Formula & Space group & Functional & Remark & Enthalpy of formation [eV per atom] \\
\hline
ZnPdLa2Sb2O2 & No. 115 & HSE06 & doubtful: it includes the strain energy of another functional's geometry & -1.96 \\
intermetallic Pd5CuAg4 & No. 123 & PET-OMat-S (machine-learned potential) & - & -0.06 \\